Simulation summary

RPBE predicts that a single adatom of Ru on Cu(111) with one quarter of its top-layer sites taken by W (remark: not checked against measurements; the adatom is metastable, as it's lower once it enters or rearranges the surface; it may sink or react before it hops; the added element's arrangement is assumed) has a hopping barrier along the easiest diffusion direction of 0.972 eV and an Ea for exchange with a surface atom of 0.758 eV.